DFT results

formula; symmetry; case; theory; remark; result
Sc₄ZrAg₅ (110); P4/mmm; 7.1-Å-thick slab; r²SCAN; -; "nearest-neighbor distance averaged over all atoms 2.859 Å; slab thickness between the outermost nuclei 4.968 Å; smallest interatomic separation 2.805 Å"
InBr₃; C2/m; atomically thin sheet, 2 layers thick; HSE06+D3; -; VBM depth below vacuum 8.14 eV
Mn₈FeCoPt₆; Fmmm; -; PET-OMat-S (machine-learned potential); not the ground state; "transverse acoustic velocity vT in polycrystalline form 2.074 km s⁻¹; Debye temperature from elastic constants 283.3 K"
Sc₂₅Cd₂N₂₇; R-3m; distant pair; HSE06; -; electronic density of states near the Fermi level (within about 0.4 eV) 0.189 states/eV per atom